Calculated properties

| formula | system | method | remark | result |
|---|---|---|---|---|
| Zn2SnO4 (P4122) with substitutional Ta_Sn on 6.25% of Sn sites, 7.7×10²⁰ /cm³ | periodic array of neutral dopants, at the undoped r2SCAN lattice | r2SCAN | not checked against measurements | change in the Fermi level's height above the CBM on including SOC (rigid bands of the undoped host filled with as many electrons) 0.000 eV |
| cubic SrTiO3 (Pm-3m) with Y on 6.25% of the Sr sites (1.0×10²¹ cm⁻³) | periodic array of neutral dopants, at the undoped r2SCAN lattice | r2SCAN | not checked against measurements; forms that distort the whole host were lower | change in the Fermi level's height above the CBM on including SOC (rigid bands of the undoped host filled with as many electrons) 0.010 eV |
| Se-site-doped ZnSe (F-43m) with 6.9×10²⁰ Cl atoms per cm³ (3.12% of that sublattice) | periodic array of neutral dopants, at the undoped r2SCAN lattice | r2SCAN | not checked against measurements | change in the Fermi level's height above the CBM on including SOC (rigid bands of the undoped host filled with as many electrons) 0.002 eV |
| AlP (F-43m) with 6.25% of the P atoms replaced by S (1.5×10²¹ cm⁻³) | periodic array of neutral dopants, at the undoped r2SCAN lattice | r2SCAN | not checked against measurements | change in the Fermi level's height above the CBM on including SOC (rigid bands of the undoped host filled with as many electrons) 0.000 eV |
| selenium-doped cubic BN (space group F-43m), 3.12% N-site substitution, 2.7×10²¹ cm⁻³ | periodic array of neutral dopants, at the undoped r2SCAN lattice | r2SCAN | not checked against measurements | change in the Fermi level's height above the CBM on including SOC (rigid bands of the undoped host filled with as many electrons) 0.000 eV |
| Zn2SnO4 (P4122) with substitutional Ce_Zn on 3.12% of Zn sites, 7.7×10²⁰ /cm³ | periodic array of neutral dopants, site beside 4 O, at the undoped r2SCAN lattice | r2SCAN | not checked against measurements; the relaxation didn't fully converge | change in the Fermi level's height above the CBM on including SOC (rigid bands of the undoped host filled with as many electrons) 0.000 eV |
| MgZnO2:F (space group Pmc2₁) with F substituting 3.12% of O, [F_O] = 1.3×10²¹ cm⁻³ | ordered alloy, periodic array of neutral dopants, site beside 2 Mg and 2 Zn, at the undoped r2SCAN lattice, site symmetry m | r2SCAN | not checked against measurements; another form is close in energy, and other methods may prefer it | change in the Fermi level's height above the CBM on including SOC (rigid bands of the undoped host filled with as many electrons) 0.000 eV |
| BAs (F-43m) with 3.12% of the B atoms replaced by Zn (1.1×10²¹ cm⁻³) | periodic array of neutral dopants, at the undoped r2SCAN lattice | r2SCAN | not checked against measurements | change in the hole Fermi energy due to spin-orbit coupling (measured down from the valence band edge, rigid-band undoped host, same hole count) 0.064 eV |
| Ga-site-doped GaP (F-43m) with 3.9×10²⁰ Be atoms per cm³ (1.56% of that sublattice) | periodic array of neutral dopants, at the undoped r2SCAN lattice | r2SCAN | not checked against measurements | change in the hole Fermi energy due to spin-orbit coupling (measured down from the valence band edge, rigid-band undoped host, same hole count) 0.026 eV |
| GaAlAs2 (P-4m2) with Te on 1.56% of the As sites (3.4×10²⁰ cm⁻³) | ordered alloy, periodic array of neutral dopants, at the undoped r2SCAN lattice | r2SCAN | not checked against measurements | change in the Fermi level's height above the CBM on including SOC (rigid bands of the undoped host filled with as many electrons) -0.001 eV |
| AlP (F-43m) with Mg on 3.12% of the Al sites (7.6×10²⁰ cm⁻³) | periodic array of neutral dopants, at the undoped r2SCAN lattice | r2SCAN | not checked against measurements | change in the hole Fermi energy due to spin-orbit coupling (measured down from the valence band edge, rigid-band undoped host, same hole count) 0.019 eV |
| InP (F-43m) with Hg on 1.56% of the In sites (3.1×10²⁰ cm⁻³) | periodic array of neutral dopants, at the undoped r2SCAN+rVV10 lattice | r2SCAN | not checked against measurements | change in the hole Fermi energy due to spin-orbit coupling (measured down from the valence band edge, rigid-band undoped host, same hole count) 0.025 eV |
| MgZnO2 (Pmc21) with F on 1.56% of the O sites (6.6×10²⁰ cm⁻³) | ordered alloy, periodic array of neutral dopants, site beside 2 Mg and 2 Zn, at the undoped r2SCAN lattice, site symmetry m | r2SCAN | not checked against measurements; another form is close in energy, and other methods may prefer it | change in the Fermi level's height above the CBM on including SOC (rigid bands of the undoped host filled with as many electrons) 0.000 eV |
| BP (F-43m) with 6.25% of the P atoms replaced by Si (2.7×10²¹ cm⁻³) | periodic array of neutral dopants, at the undoped r2SCAN lattice | r2SCAN | not checked against measurements | change in the hole Fermi energy due to spin-orbit coupling (measured down from the valence band edge, rigid-band undoped host, same hole count) 0.014 eV |
| cubic BN (F-43m) with S on 3.12% of the N sites (2.7×10²¹ cm⁻³) | periodic array of neutral dopants, at the undoped r2SCAN lattice | r2SCAN | not checked against measurements | change in the Fermi level's height above the CBM on including SOC (rigid bands of the undoped host filled with as many electrons) 0.000 eV |